Simulation summary

formula & symmetry & case & method & result \\
\hline
monoclinic La$_2$AlTe & #12 & temperature: 300 & r²SCAN & four-phonon (4ph) share of scattering among the phonons responsible for heat transport at 300 K from the Peierls–Boltzmann equation in r2SCAN 6.2 %; Λ$_{50}$ at 300 K (phonon BTE, r2SCAN) 30.6 nm \\
Mg4ZnSe5 & Cmc21 & temperature: 300 & r²SCAN & four-phonon (4ph) share of scattering among the phonons responsible for heat transport at 300 K from the Peierls–Boltzmann equation in r2SCAN 15.8 %; Λ$_{50}$ at 300 K (phonon BTE, r2SCAN) 79.3 nm \\
rhombohedral InGeTe & #166 & temperature: 300, grain: 1 & r2SCAN+rVV10 & four-phonon (4ph) share of scattering among the phonons responsible for heat transport at 300 K from the Peierls–Boltzmann equation in r2SCAN 17.2 %; Λ$_{50}$ at 300 K (phonon BTE, r2SCAN) 85.6 nm \\
cubic Hf$_3$N$_4$ & - & - & r²SCAN & four-phonon (4ph) share of scattering among the phonons responsible for heat transport at 300 K from the Peierls–Boltzmann equation in r2SCAN 4.8 % \\
Bi2FeO6 & P-1 & temperature: 300 & r²SCAN & four-phonon (4ph) share of scattering among the phonons responsible for heat transport at 300 K from the Peierls–Boltzmann equation in r2SCAN 8.8 %; Λ$_{50}$ at 300 K (phonon BTE, r2SCAN) 26.3 nm \\
orthorhombic Sc$_3$AuO & #74 & temperature: 300 & r²SCAN & four-phonon (4ph) share of scattering among the phonons responsible for heat transport at 300 K from the Peierls–Boltzmann equation in r2SCAN 7.5 %; Λ$_{50}$ at 300 K (phonon BTE, r2SCAN) 23.3 nm \\
orthorhombic MnIrO$_4$ & #65 & temperature: 300 & r²SCAN & four-phonon (4ph) share of scattering among the phonons responsible for heat transport at 300 K from the Peierls–Boltzmann equation in r2SCAN 3.2 %; Λ$_{50}$ at 300 K (phonon BTE, r2SCAN) 71.4 nm \\
Ti$_2$GaC MAX phase & - & temperature: 300 & r²SCAN & four-phonon (4ph) share of scattering among the phonons responsible for heat transport at 300 K from the Peierls–Boltzmann equation in r2SCAN 8.1 %; Λ$_{50}$ at 300 K (phonon BTE, r2SCAN) 48.3 nm \\
cubic Sc$_3$SbTe$_3$ & #221 & temperature: 300 & r²SCAN & four-phonon (4ph) share of scattering among the phonons responsible for heat transport at 300 K from the Peierls–Boltzmann equation in r2SCAN 11.3 %; Λ$_{50}$ at 300 K (phonon BTE, r2SCAN) 19.0 nm \\
Sc3AgO & Imma & temperature: 300 & r²SCAN & four-phonon (4ph) share of scattering among the phonons responsible for heat transport at 300 K from the Peierls–Boltzmann equation in r2SCAN 8.6 %; Λ$_{50}$ at 300 K (phonon BTE, r2SCAN) 21.8 nm \\
hexagonal Sc$_2$InO & #194 & temperature: 300, grain: 20 & r²SCAN & four-phonon (4ph) share of scattering among the phonons responsible for heat transport at 300 K from the Peierls–Boltzmann equation in r2SCAN 9.9 %; Λ$_{50}$ at 300 K (phonon BTE, r2SCAN) 23.0 nm \\
tetragonal AgCu$_2$AsTe$_4$ & #82 & temperature: 300 & r²SCAN & four-phonon (4ph) share of scattering among the phonons responsible for heat transport at 300 K from the Peierls–Boltzmann equation in r2SCAN 16.0 %; Λ$_{50}$ at 300 K (phonon BTE, r2SCAN) 52.9 nm \\